Computed values

formula & case & method & remark & Arrhenius parameter E$_{a}$ for the rate constant from the adsorbed state at 250 °C [eV] & log10 of the prefactor of the reaction from the adsorbed state in s⁻¹ at 250 °C & log10 of the rate constant from the adsorbed state in s⁻¹ at 250 °C & log10 of the reaction probability per impingement at T = 250 °C \\
\hline
a-SiO$_{2}$ with a surface OH coverage of 4.1 per nm² & reaction O-[C5H13O2Si]* + Hf(MeCp)2Me(OMe) → O-Hf(MeCp)2(OMe)* + [C5H13O2Si]Me (Hf(MeCp)2Me(OMe) = methoxo(methyl)bis(methylcyclopentadienyl)hafnium) at a full inhibitor layer of trimethoxy(propyl)silane (bound by Si(nPr)(OMe)3 + H* → SiC5H13O2* + CH4O; 2.8 per nm²), in-plane cell area 1.45 nm², pressure of the gas 10 Pa & transition-state theory on r²SCAN+rVV10 & not checked against measurements; from a constrained structure, not a true saddle; one patch of a glass that a learned potential made; the slab has a lower form; with estimated vibrations & 3.72 & 11.2 & -24.7 & -37.8 \\